Calculated properties

## cubic PtAl2 (Fm-3m), randomly distributed Pt vacancies, 5.8 defects per 100 lattice sites, i.e. 17% of the Pt sublattice
GGA-PBEsol results
crystallographic density Dx: 7.17 g/cm^3
relative volume difference from the pristine crystal with the same number of sites (uncertain by 0.5 percentage points or more): -2.7 %